crystal & space group & case & theory & remark & result \\
\hline
LiYbS2 (lithium ytterbium sulfide) & R-3m, no. 166 & - & BEEF-vdW & - & CBM effective mass 0.47 mₑ \\
ordered Cr2Al0.5Ga0.5 & P4/nmm, no. 129 & - & HSE12s & - & calculated energy gap 0.00 eV \\
ordered RhIn0.25Al0.75 & P4/mmm, no. 123 & (001)-plane biaxial strain: -3%, cell clamped out of plane & DFT (r2SCAN) & - & average nearest-neighbor distance ⟨dNN⟩ 2.561 Å; shortest Al–neighbor distance in the first coordination shell 2.535 Å; first-shell Al bond distance (max.) 3.097 Å \\
Cd8Mg2SeSTe8 & P1 & - & DFT (r2SCAN) & - & first-shell Se bond distance (max.) 2.722 Å \\
AlZrSc5Sn & Amm2, no. 38 & - & hybrid DFT (HSE06) & - & mean atomic volume 22.3 Å^3/atom \\
BaSiAs2O8 & C2/m & - & mBJ & doubtful & orientationally averaged effective hole mass (harmonic average) 2.801 mₑ \\
MgBeCd4S6 & Cm, no. 8 & in the unit cell of MgBeHg4S6 & hybrid DFT (HSE06) & - & calculated lowest direct bandgap 2.869 eV; orientationally averaged effective hole mass (harmonic average) 0.540 mₑ \\
CeTi2B2 & I4/mmm, no. 139 & - & MACE-MPA-0 (machine-learned potential) & - & elastic stiffness constant C44 67.97 GPa; Poisson's ratio from the Hill-averaged bulk and shear moduli 0.330 \\
Rb2K2ZnP2 & R-3m & +1.2% uniaxial strain along [1-100] & DFT-PBEsol & - & calculated energy gap 0.86 eV \\
MgNb2Pt9 & P4/mmm & - & hybrid DFT (HSE06) & - & mean atomic volume 15.4 Å^3/atom \\
C4H6N6S3 & C2/c, no. 15 & - & HSE06+D3 & - & density 1.685 g/cm^3; average nearest-neighbor distance ⟨dNN⟩ 1.238 Å; lattice parameter a 13.16 Å; cell length b 8.603 Å; unit-cell parameter c 8.154 Å; β (conventional cell) 90.36 deg \\
eta2-AlCu & - & +2.25% (001) biaxial strain & EAM (force field) & - & total energy per atom referenced to zero strain 10.34 meV per atom; mean in-plane stress (negative in compression) 5.158 GPa \\